DFT results

| Compound | Space group | Case | Theory | Energy of formation [eV] |
|---|---|---|---|---|
| Sc2InAlO6 | R3 | neutral Sc vacancy (site 1 of 2), 40-atom cell, from the pure elements | GGA-PBEsol | 13.26 |